compound  theory  remark  result
calcium iodide/antimony telluride van der Waals heterostructure  HSE06 with r2SCAN's spin-orbit shift  -  theoretical E_g(Sb₂Te₃) 0.718 eV; theoretical E_g(CaI₂) 4.65 eV
lanthanum oxychloride/bismuth oxyiodide van der Waals heterostructure  HSE06 with r2SCAN's spin-orbit shift  -  theoretical E_g(BiOI) 2.01 eV; theoretical E_g(LaOCl) 5.90 eV
arsenene on PtO2  HSE06 with r2SCAN's spin-orbit shift  -  theoretical E_g(PtO₂) 3.43 eV; theoretical E_g(arsenene) 2.12 eV
PtSTe/WSSe van der Waals heterostructure  HSE06 with r2SCAN's spin-orbit shift  -  theoretical E_g(WSSe) 1.90 eV; theoretical E_g(PtSTe) 1.23 eV
tin monoxide/PtSTe van der Waals heterostructure  HSE06 with r2SCAN's spin-orbit shift  -  theoretical E_g(PtSTe) 1.23 eV; theoretical E_g(SnO) 3.96 eV
Mo₀.₂₅W₀.₇₅Se₂/PtTeS van der Waals heterostructure  HSE06 with r2SCAN's spin-orbit shift  unreliable, as it has next to no gap  theoretical E_g(PtTeS) 1.23 eV; theoretical E_g(Mo₀.₂₅W₀.₇₅Se₂) 1.74 eV
boron nitride/Mo₀.₂₅W₀.₇₅Te₂ van der Waals heterostructure  HSE06 with r2SCAN's spin-orbit shift  -  theoretical E_g(Mo₀.₂₅W₀.₇₅Te₂) 1.22 eV; theoretical E_g(BN) 5.65 eV
PtTeS on Mo0.25W0.75Te2  HSE06 with r2SCAN's spin-orbit shift  unreliable, as it has next to no gap  theoretical E_g(Mo₀.₂₅W₀.₇₅Te₂) 1.22 eV; theoretical E_g(PtTeS) 1.23 eV
In2Se3-oct/WSi₂N₄ van der Waals heterostructure  HSE06 with r2SCAN's spin-orbit shift  -  theoretical E_g(WSi₂N₄) 2.73 eV; theoretical E_g(In₂Se₃-oct) 1.50 eV
hafnium disulfide/ZrSSe van der Waals heterostructure  HSE06 with r2SCAN's spin-orbit shift  -  theoretical E_g(ZrSSe) 1.38 eV; theoretical E_g(HfS₂) 2.01 eV
ZrSeS on MoTeSe  HSE06 with r2SCAN's spin-orbit shift  -  theoretical E_g(MoTeSe) 1.59 eV; theoretical E_g(ZrSeS) 1.38 eV
zirconium triselenide/MoSi₂N₄ van der Waals heterostructure  HSE06 with r2SCAN's spin-orbit shift  -  theoretical E_g(MoSi₂N₄) 2.40 eV; theoretical E_g(ZrSe₃) 1.22 eV
SnSe2 on BiBrTe  HSE06 with r2SCAN's spin-orbit shift  -  theoretical E_g(BiBrTe) 1.41 eV; theoretical E_g(SnSe₂) 1.45 eV
tungsten sulfoselenide/zirconium disulfide van der Waals heterostructure  HSE06 with r2SCAN's spin-orbit shift  -  theoretical E_g(ZrS₂) 1.98 eV; theoretical E_g(WSeS) 1.90 eV
CaFI/palladium disulfide van der Waals heterostructure  HSE06 with r2SCAN's spin-orbit shift  -  theoretical E_g(PdS₂) 2.21 eV; theoretical E_g(CaFI) 5.25 eV
tin selenide/gallium(II) sulfide van der Waals heterostructure  HSE06 with r2SCAN's spin-orbit shift  -  theoretical E_g(GaS) 3.30 eV; theoretical E_g(SnSe) 1.51 eV
PtSeS/tungsten diselenide van der Waals heterostructure  HSE06 with r2SCAN's spin-orbit shift  -  theoretical E_g(WSe₂) 1.72 eV; theoretical E_g(PtSeS) 2.11 eV
CF on In2Se3-oct  HSE06 with r2SCAN's spin-orbit shift  -  theoretical E_g(In₂Se₃-oct) 1.50 eV; theoretical E_g(CF) 4.91 eV
calcium iodide/MoTeSe van der Waals heterostructure  HSE06 with r2SCAN's spin-orbit shift  -  theoretical E_g(MoTeSe) 1.59 eV; theoretical E_g(CaI₂) 4.65 eV
hafnium trisulfide/PtSTe van der Waals heterostructure  HSE06 with r2SCAN's spin-orbit shift  -  theoretical E_g(PtSTe) 1.23 eV; theoretical E_g(HfS₃) 1.94 eV
SrFI/hafnium disulfide van der Waals heterostructure  HSE06 with r2SCAN's spin-orbit shift  -  theoretical E_g(HfS₂) 2.01 eV; theoretical E_g(SrFI) 5.42 eV
calcium hydroxide/germanium selenide van der Waals heterostructure  HSE06 with r2SCAN's spin-orbit shift  -  theoretical E_g(GeSe) 1.82 eV; theoretical E_g(Ca(OH)₂) 5.13 eV
Cu2WS4 on BiITe  HSE06 with r2SCAN's spin-orbit shift  -  theoretical E_g(BiITe) 1.17 eV; theoretical E_g(Cu₂WS₄) 2.48 eV
PtSeTe on BiClTe  HSE06 with r2SCAN's spin-orbit shift  -  theoretical E_g(BiClTe) 1.54 eV; theoretical E_g(PtSeTe) 1.13 eV
CaI2 on MgAl2S4  HSE06 with r2SCAN's spin-orbit shift  -  theoretical E_g(MgAl₂S₄) 3.02 eV; theoretical E_g(CaI₂) 4.65 eV
lanthanum oxychloride/platinum dioxide van der Waals heterostructure  HSE06 with r2SCAN's spin-orbit shift  -  theoretical E_g(PtO₂) 3.43 eV; theoretical E_g(LaOCl) 5.90 eV
phosphorene/gallium(II) sulfide van der Waals heterostructure  HSE06 with r2SCAN's spin-orbit shift  -  theoretical E_g(GaS) 3.30 eV; theoretical E_g(phosphorene) 1.55 eV
zirconium trisulfide/indium monoselenide van der Waals heterostructure  HSE06 with r2SCAN's spin-orbit shift  -  theoretical E_g(InSe) 2.39 eV; theoretical E_g(ZrS₃) 2.01 eV
Mo₀.₂₅W₀.₇₅S₂/WSTe van der Waals heterostructure  HSE06 with r2SCAN's spin-orbit shift  -  theoretical E_g(WSTe) 1.65 eV; theoretical E_g(Mo₀.₂₅W₀.₇₅S₂) 2.05 eV
MoTeSe/Mo₀.₂₅W₀.₇₅S₂ van der Waals heterostructure  HSE06 with r2SCAN's spin-orbit shift  -  theoretical E_g(Mo₀.₂₅W₀.₇₅S₂) 2.05 eV; theoretical E_g(MoTeSe) 1.59 eV
MoSTe/gallium germanium telluride van der Waals heterostructure  HSE06 with r2SCAN's spin-orbit shift  -  theoretical E_g(GaGeTe) 1.58 eV; theoretical E_g(MoSTe) 1.49 eV
magnesium hydroxide/antimony triiodide van der Waals heterostructure  HSE06 with r2SCAN's spin-orbit shift  -  theoretical E_g(SbI₃) 2.42 eV; theoretical E_g(Mg(OH)₂) 4.69 eV